{"compound": "a-InGaZnO4 obtained at a quenching rate of 3 K ps⁻¹", "system": "O atom (bonded to 2 In and 2 Zn; 3.51 Å from the defect) at an O vacancy (charge 0; the missing O was bonded to 1 In, 1 Ga and 1 Zn; nearest metals Zn at 1.5 Å, In at 1.6 Å, Ga at 2.6 Å, Ga at 3.3 Å and In at 3.7 Å)", "method": "HSE06 on r2SCAN geometries", "remark": "such values missed their lab check; a learned potential made the glass", "oxygen-17 quadrupolar coupling C_Q [MHz]": 3.22}
{"compound": "wurtzite GaN", "space_group": "P6_3mc, No. 186", "system": "(Be_Ga–Be_Ga) defect complex, in its lowest form at each charge", "method": "hybrid DFT (HSE06)", "remark": "the pair may not be bound; not checked against measurements", "V_rel (q = -2, E_F = VBM) [Å³]": -13.1, "defect relaxation volume in charge state -2 at E_F = E_CBM [Å³]": -25.3, "formation energy shift per percent of tensile biaxial (001) strain, q = -2, at E_F = E_V [meV/%]": 298, "strain sensitivity of the defect formation energy under [100] uniaxial tensile stress, signed minimum over orientations (q = -2, Fermi level at VBM) [meV/%]": 98, "maximum strain derivative of the defect formation energy over orientations, uniaxial tension along [100], charge state -2, Fermi level at the VBM [meV/%]": 103}
{"compound": "amorphous Ga-Zn oxide (Ga:Zn = 1:1)", "system": "Ga atom (bonded to 4 O; 2.44 Å from the defect) at interstitial H (charge -1; as a hydroxyl; nearest metals Zn at 2.2 Å, Zn at 2.3 Å, Ga at 2.4 Å, Ga at 2.5 Å and Zn at 2.6 Å)", "method": "DFT (r2SCAN)", "remark": "not checked against measurements; a learned potential made the glass; metals trap two of the electrons; includes a lasting rearrangement of the glass; without the cell's charged background, about 0.2 eV higher per unit of positive charge; with the core hole its sign may differ", "initial-state contribution to the Ga 1s binding energy shift from the average over Ga atoms in the defect-free film [eV]": 0.56, "Ga 1s BE shift (initial state only, same atom, defective minus pristine) [eV]": 0.64}
{"compound": "amorphous oxide of Ga and Zn in the atomic ratio 1:2", "system": "O atom (bonded to 1 Ga and 3 Zn; 3.79 Å from the defect) at an O vacancy (charge +2; the missing O was bonded to 2 Ga and 2 Zn; nearest metals Zn at 2.1 Å, Ga at 2.5 Å, Ga at 2.6 Å, Ga at 2.6 Å and Zn at 2.7 Å)", "method": "DFT (r2SCAN)", "remark": "such values missed their lab check; a learned potential made the glass", "oxygen-17 quadrupolar coupling C_Q [MHz]": -2.00, "η (EFG)": 0.52}
{"compound": "pristine C54 TiSi2(001)", "system": "surface Si atom (bonded to 4 Ti and 2 Si, and to 2 C and Co of the adsorbate; level with the adsorbate-free surface's top heavy atom) beside intact adsorbed dicobalt hexacarbonyl tert-butylacetylene, coverage 0.64 per nm²", "method": "PBEsol ΔSCF on r2SCAN+rVV10 geometries", "remark": "its lab check passed, but had no case like this; the thin slab distorts; the surface is metastable, as it has a lower form; partly dissociated, with a bond stretched by over 18%", "Si 2p3/2 core-level binding energy relative to E_F (calibrated against one experimental peak) [eV]": 99.82, "ΔE_B(Si 2p3/2) relative to the substrate line [eV]": 0.66}
{"compound": "the reaction Ir(C2H4)* → Ir* + C2H4* on Ir(111) precovered with 5.8 N per nm²", "system": "1.03 nm² cell", "method": "RPBE//rev-vdW-DF2", "remark": "the surface itself rearranges; the clean surface was searched harder than the layer; only an estimate, as no saddle converged", "transition-state destabilisation relative to the clean surface, both energies referenced to the gas (positive = less stable) [eV]": 1.32}
{"compound": "near-interfacial As vacancy in the HfO2/GaAs(001) heterostructure (Ga-terminated substrate)", "system": "4.7 Å into the GaAs from interface 1, the upper cation-terminated (001) face of GaAs against HfO2, at a site bonded to 4 Ga, Fermi level at the VBM of GaAs, against grey As", "method": "hybrid DFT (HSE06)", "remark": "one site in one model; the defect moves or rebonds away from this site; not checked against measurements", "formation energy for a defect charge of -3 [eV]": 6.42}
{"compound": "bilayer of PtSSe (Se-Pt-S from the bottom) on PtSSe (S-Pt-Se from the bottom) in AbC AcB stacking", "system": "sites lettered from the bottom, anions in capitals", "method": "rev-vdW-DF2", "remark": "not checked against measurements", "electrostatic potential difference (vacuum above minus vacuum below) [mV]": 83.9, "frequency of the shearing vibration between rigid layers [cm^-1]": 18.2, "layer-breathing phonon frequency with the layers treated as rigid [cm^-1]": 26.9, "electrostatic potential offset Δφ of the upper layer relative to the lower (averaged over atomic positions) [mV]": 73.8}
{"compound": "V_Si near the interface of SiO2 on strain-relaxed Si0.75Ge0.25(001)", "system": "7.9 Å into the Si0.75Ge0.25 from interface 1, at a site bonded to 1 Ge + 3 Si", "method": "hybrid DFT (HSE06)", "remark": "one site in one model; the defect moves or rebonds away from this site", "net spin moment, q = -1 [μB]": 1, "minimum Si–Si distance across the vacancy (q = -1) [Å]": 2.44, "maximum Hirshfeld spin moment on a single atom (Ge), charge state -1 [μB]": 0.41}
{"compound": "gold interstitial in amorphous InGaZnO4", "system": "charge +1, mean over cells' lowest sites", "method": "DFT (r2SCAN)", "remark": "this method missed its lab check; a learned potential made the glass", "separation of the gold atom from its closest neighbor [Å]": 2.00}
{"compound": "HF2⁻-induced splitting of AlF2(H2O)-NHAl(OH)2(H2O) (AlN model cluster) at its Al–N bond under aqueous conditions", "system": "3 further explicit waters, etchant at 1 mol/L, a path on which the metal first binds the new group", "method": "r2SCAN-D4/SMD//B3LYP-D4", "remark": "this method missed its lab check; the metal has fewer neighbors than in many solids, so may react far more easily than its film; the metal may hold too few waters; ωB97M-V's barriers on metals are below measured ones; forms with a further bridge, which can be much lower, were left out", "activation free energy at 25 °C (largest rise from the reactants or any earlier minimum) [kJ mol⁻¹]": 34.9, "decadic logarithm of the Eyring–Polanyi rate per bond in s⁻¹ at 25 °C with etchant at 1 mol dm⁻³": 6.7}
{"compound": "reaction Ni(CH2CHCH2)(Cp)* → Ni(CH2CHCH)(Cp)* + H* on Ni-terminated δ-Ni2Si(100) (axes b < a < c) precovered with 3.8 Cl per nm²", "system": "1.05 nm² cell", "method": "optB88-vdW//rev-vdW-DF2", "remark": "the same calculation in rev-vdW-DF2 missed its lab check on clean surfaces' barriers; the layer rearranges into a higher form than its reference, and a lower one may exist; the barrier may be too high, as the path starts above the reactants' lowest state", "forward activation barrier from the adsorbed reactant [eV]": 0.49}
{"compound": "non-crystalline In–Ga–Zn oxide with [In]:[Ga]:[Zn] = 3:1:1", "system": "O atom (bonded to 3 In at 2.03 to 2.13 Å), defect-free, quenched sample 7", "method": "DFT (r2SCAN)", "remark": "such values missed their lab check; a learned potential made the glass", "oxygen-17 quadrupolar coupling C_Q [MHz]": 4.68, "η (EFG)": 0.31}
{"compound": "OH-terminated α-cristobalite SiO2(101) with 4.9 single Si-OH groups per nm²", "system": "loss peak (mostly the O-H stretch of hydrogen-bonded OH bonded to Si) in the infrared difference spectrum (after less before, reacting groups only, field normal to the surface, 20 cm-1 line width) of the step Al-O-H* + Hf(NMe2)4 → Al-O-Hf(NMe2)3* + HNMe2 (earlier: AlMe3 monomer binds at O-H and loses Me as CH4, then H2O replaces the grafted group's Me with OH, releasing CH4 (twice)), 1.6 nm² cell", "method": "r2SCAN+rVV10", "remark": "such values missed their lab check in r2SCAN+rVV10; the product may have lower forms", "harmonic normal-mode frequency [cm^-1]": 3226}
{"compound": "reactant complex of the gas-phase protolysis Zr(N(CH3)2)4 + HCOOH → Zr(N(CH3)2)3(HCOO) + HN(CH3)2", "system": "total electron spin 0", "method": "ωB97X-D3(BJ)", "S_rel (298 K, 1 bar, separated reactants as zero) [J/(mol K)]": -171.4, "Σq_Hirshfeld (atoms of reactant 1) [e]": 0.14}
{"compound": "gaseous GaCl2(StBu)", "system": "name: (tert-butanethiolato)dichlorogallium", "method": "G0W0@ωB97X-D3(BJ)//ωB97X-D3(BJ)", "remark": "not checked against measurements", "binding energy of occupied level 14, counted from the highest, with levels of like energy grouped [eV]": 16.2, "binding energy of occupied level 15, counted from the highest, with levels of like energy grouped [eV]": 18.4, "binding energy of occupied level 16, counted from the highest, with levels of like energy grouped [eV]": 22.0, "binding energy of occupied level 17, counted from the highest, with levels of like energy grouped [eV]": 22.8, "binding energy of occupied level 18, counted from the highest, with levels of like energy grouped [eV]": 24.5, "binding energy of occupied level 19, counted from the highest, with levels of like energy grouped [eV]": 25.1}
{"compound": "H_i near the interfaces of the HfO2/SiO2/Si(001) stack", "system": "0.5 Å into the amorphous SiO2 from interface 4, the lower (001) face of Si against SiO2, bonded to 1 O at charge +1, bonded to 1 Si at charge -1", "method": "hybrid DFT (HSE06)", "remark": "one site in one model; its depth differs with its charge; this method missed its lab check", "E_t − E_v (+1/-1), Si [eV]": 0.49, "E_CBM(Si) − ε(+1/-1) [eV]": 0.63, "(+1/-1) charge transition level above the VBM of amorphous HfO2 [eV]": 3.71, "trap level (+1/-1) below E_C of a-HfO2 [eV]": 1.85, "(+1/-1) charge transition level above the VBM of amorphous SiO2 [eV]": 4.27, "trap level (+1/-1) below E_C of a-SiO2 [eV]": 3.20}
{"compound": "3C-SiC", "space_group": "F-43m, No. 216", "system": "Ca_C, charge +2, Ca relaxed off the site, no free-carrier scattering, 1e20 defects/cm³", "method": "r2SCAN + T-matrix and Boltzmann transport", "remark": "this method missed its lab check on dopants that give free carriers; the defect's scattering is probably a little low; may not be converged in the phonon mesh", "lattice thermal conductivity (T = 300 K, boundary mean free path Λ_b = 20 nm) [W/(m K)]": 25.9, "lattice thermal conductivity (T = 300 K, boundary mean free path Λ_b = 100 nm) [W/(m K)]": 50.0, "lattice thermal conductivity (T = 300 K, boundary mean free path Λ_b = 1000 nm) [W/(m K)]": 77.4}
{"compound": "amorphous oxide of In and Ga in the atomic ratio 1:1", "system": "Ga atom (bonded to 4 O; to 5 O without the defect; 2.27 Å from the defect) at an O vacancy holding one H (charge -1; as H on metal; the missing O was bonded to 2 In and 2 Ga; nearest metals Ga at 1.9 Å, In at 2.1 Å, In at 2.2 Å, Ga at 2.3 Å and Ga at 3.6 Å)", "method": "DFT (r2SCAN)", "remark": "such values missed their lab check; a learned potential made the glass; metals trap two of the electrons, and in HSE06 such forms are almost never as stable as charge +1", "⁷¹Ga NMR quadrupolar coupling parameter C_Q [MHz]": 31.6, "η (EFG)": 0.33}
{"compound": "monoclinic HfO2", "space_group": "P21/c", "system": "F on O's site next to S on O's site, in its lowest form at each charge", "method": "DFT (r2SCAN)", "remark": "the pair may not be bound; not checked against measurements", "(+3/+1) level relative to the valence band maximum [eV]": 1.03, "shift per unit pressure of the (+3/+1) defect level measured from the valence band edge, E_T − E_V [meV/GPa]": -16, "pressure dependence of the (+3/+1) level depth below E_C, d(E_C − E_T)/dP [meV/GPa]": 21}
{"compound": "non-crystalline In–Ga–Zn oxide with [In]:[Ga]:[Zn] = 3:1:2", "system": "O atom (bonded to 3 In and 1 Zn; 2.50 Å from the defect) at an O vacancy holding two H (charge +2; as one H on metal and a hydroxyl; the missing O was bonded to 1 In and 2 Zn; nearest metals Zn at 1.9 Å, Zn at 2.0 Å, In at 2.1 Å, In at 3.3 Å and Ga at 3.4 Å)", "method": "DFT (r2SCAN)", "remark": "such values missed their lab check; a learned potential made the glass", "oxygen-17 quadrupolar coupling C_Q [MHz]": 2.83, "η (EFG)": 0.28}
{"compound": "gaseous WCl4(py)", "system": "name: tetrachloro(pyridine)tungsten", "method": "ωB97M-V//ωB97X-D3(BJ)", "remark": "not checked against measurements", "adiabatic IP [eV]": 7.44}
{"compound": "single W adatom on W(110) with 25% of the surface-layer atoms replaced by Zr", "method": "transition-state theory on PBEsol with r2SCAN+rVV10's prefactor", "remark": "not checked against measurements; the added element's arrangement is assumed", "hopping rate per path in the easiest direction at 25 °C [s⁻¹]": 1.4e-29, "hopping rate per path in the easiest direction at 100 °C [s⁻¹]": 3e-21, "hopping rate per path in the easiest direction at 250 °C [s⁻¹]": 9.4e-12, "hopping rate per path in the easiest direction at 400 °C [s⁻¹]": 1.7e-06}
{"compound": "YAG (Y3Al5O12)", "space_group": "Ia-3d, No. 230", "system": "Re_Y", "method": "DD-RSH-CAM", "remark": "spin-orbit coupling matters here, and is left out; less sure for a partly filled d or f shell; the carriers may be the host's own; a charge may not be stable; the host's gap may be too wide", "(+4/+3) level relative to the valence band maximum [eV]": 0.53, "(+4/+3) level's depth below the conduction band minimum [eV]": 7.55}
{"compound": "Si–N bond cleavage in the silicon nitride cluster model Si(NH2)F2-N(SiH3)2 by F⁻ with NH4⁺ in aqueous solution", "system": "3 further explicit waters, etchant at 1 mol/L, its parts already together, associative path", "method": "ωB97M-V/SMD//B3LYP-D4", "remark": "this method missed its lab check", "free energy of the pre-reaction complex with respect to the isolated reactants at 25 °C [kJ mol⁻¹]": 25.8, "Gibbs free energy of the first intermediate (adduct) relative to the separated reactants at 25 °C [kJ mol⁻¹]": -12.0, "relative Gibbs energy of TS2 (hydrogen transfer, 25 °C, separated reactants as zero) [kJ mol⁻¹]": 2.3, "G(INT2, adduct) − G(separated reactants) at 25 °C [kJ mol⁻¹]": -7.6, "TS3 free energy relative to the reactants at infinite separation (Si-O bond-forming step with H transfer, T = 25 °C) [kJ mol⁻¹]": 7.6, "relative Gibbs energy of intermediate 3 (adduct, 25 °C, separated reactants = 0) [kJ mol⁻¹]": -46.9}
{"compound": "Si1 Ta2", "space_group": "I4/mcm, No. 140", "system": "free-standing (110) slab, 1.6 nm thick,, 15 atomic layers, both faces Ta-terminated and cut 0.75 Å above the next Si layer, 300 K, current along [1-1-1], by projection on atomic spheres", "method": "DFT (r2SCAN)", "fraction of the ballistic conductance carried by layer 13 from the top (Ta) [%]": 5.9, "fraction of the ballistic conductance carried by layer 14 from the top (Si) [%]": 2.3, "fraction of the ballistic conductance carried by layer 15 from the top (Ta) [%]": 9.5}
{"compound": "N6 Ta5", "space_group": "P6_3/mcm, No. 193", "system": "W_i", "method": "DFT (r2SCAN)", "Bader charge on W [e]": 1.40, "W magnetic moment [μB]": 0, "relaxation volume [Å³]": 7.9, "minimum W-N distance [Å]": 2.12, "minimum W-Ta distance [Å]": 2.66}
{"compound": "surface reaction SiCl4* → SiCl3* + Cl* on NiSi (111), Ni/Si-terminated, carrying 6.9 Cl per nm² beforehand", "system": "1.16 nm² cell", "method": "harmonic transition-state theory on RPBE//rev-vdW-DF2", "remark": "the saddle has no imaginary mode on a rigid slab; the saddle is mainly another motion than the bond's breaking; may be too fast, as any rise to the separated fragments isn't counted; the reactant is unbound in this method, so this means little", "log10 k_f(200 °C) in s⁻¹": -19.1, "log10 k_f(300 °C) in s⁻¹": -13.7, "log10 k_f(400 °C) in s⁻¹": -9.9}
{"compound": "HfSiO4", "space_group": "I41/amd", "system": "interstitial As", "method": "DFT (r2SCAN)", "d_min(As–O), q = +5 [Å]": 1.65, "d_min(As–O), q = +3 [Å]": 1.74, "d_min(As–O), q = +1 [Å]": 1.97, "d_min(As–O), q = -1 [Å]": 2.03, "d_min(As–Si), q = -3 [Å]": 2.20, "d_min(As–Si), q = -5 [Å]": 2.17}
{"compound": "(100)-(2×1) Si0.5Ge0.5 with one F on each dimer atom", "system": "etch step (*Ge)GeF3 + *Ge-F → *Ge + *Ge + GeF4(g) (GeF4 leaving, with a neighbour's F; once the site has reacted with 2 F2), 1.22 nm² cell", "method": "RPBE//r2SCAN+rVV10", "remark": "r2SCAN+rVV10 missed its lab check on barriers; a higher saddle may lie on the way; one random arrangement of the alloy; the saddle covers only a later part of the step; the saddle covers only part of the step", "reverse barrier height referenced to the adsorbed products [eV]": 0.63}
{"compound": "Hf1 S2", "space_group": "P-3m1, No. 164", "system": "1T polytype, in tension along [10-10], other stresses relaxed", "method": "r2SCAN+rVV10", "remark": "past the first instability in r2SCAN+rVV10", "transverse strain along [-12-10] at 15% tensile strain [%]": -1.6, "transverse strain along [-12-10] at 17.5% tensile strain [%]": -1.8, "transverse strain along [-12-10] at 20% tensile strain [%]": -2.0, "transverse strain along [-12-10] at 22.5% tensile strain [%]": -2.2, "transverse strain along [-12-10] at 25% tensile strain [%]": -2.4, "transverse strain along [-12-10] at 27.5% tensile strain [%]": -2.6}
{"compound": "transfer of one chlorine atom from NiCl2* to the surface, leaving NiCl*, on H-modified NiAl(110) (Al/Ni-terminated, 12.8 preadsorbed H/nm²)", "system": "0.94 nm² cell", "method": "r2SCAN+rVV10//rev-vdW-DF2", "remark": "the same calculation in rev-vdW-DF2 missed its lab check on clean surfaces' barriers; the barrier may be too high, as the path starts above the reactants' lowest state; the saddle has no imaginary mode on a rigid slab; the layer rearranges into a higher form than its reference, and a lower one may exist", "E_a,rev (from separately adsorbed products) [eV]": 0.71, "transition-state energy referenced to the vapour-phase reactant [eV]": -2.26, "transition-state destabilisation relative to the clean surface, both energies referenced to the gas (positive = less stable) [eV]": 0.30}